Simulation summary

PBE+SOC gives fcc Au(1 1 1) (thickness t = 9.4 Å) a density of states N(E) averaged over approximately E$_F$ ± 0.2 eV of 0.311 states/eV per atom.